DFT results

We ran HSE06 hybrid DFT on an O vacancy complexed with Sc at the Zr position in monoclinic ZrO2 (charge 0, spin 1/2, on the O site with 3 Zr at a mean 2.09 Å, about C1 symmetry, nucleus: Zr with 7 O at 2.06 to 2.27 Å, 3.4 Å from the atom with the most spin) (remark: hardly checked against measurements for such a metal; the orbital term is left out, and may be large; the isotropic part lacks core polarization) and found that its b(⁹¹Zr) (axial hf coupling, A∥ = a + 2b) is -0.42 MHz.